free-standing (112) slab of tetragonal (P42/nmc) HfO2 with 8 cation layers, planes indexed using lattice constants 3.6, 3.6, 5.2 Å, after adsorption of 5 H2O on each face of the 36 Å² cell
functional: one-shot HSE06 on r²SCAN+rVV10 orbitals and geometries
remark: not checked against measurements; the film left that phase as it relaxed, and what it became depends on the search; some molecules are loosely bound and turn easily; sensitive to the arrangement of H; the k-mesh can miss a band edge
two-surface average ionization energy (IE): 6.51 eV
electron affinity averaged over both surfaces: 0.62 eV
theoretical bandgap energy (counting any surface states): 5.89 eV

slab model of the monoclinic Hf0.5Zr0.5O2 (-111) surface (P21/c, free-standing, 2 cation layers), alternating Hf/Zr layers, coverage of 4 H2O per 44 Å² surface cell on each side
functional: HSE06 on r²SCAN+rVV10 geometries
remark: not checked against measurements; some molecules are loosely bound and turn easily; sensitive to the arrangement of H; the k-mesh can miss a band edge
two-surface average ionization energy (IE): 6.27 eV
electron affinity averaged over both surfaces: 0.72 eV
theoretical bandgap energy (counting any surface states): 5.55 eV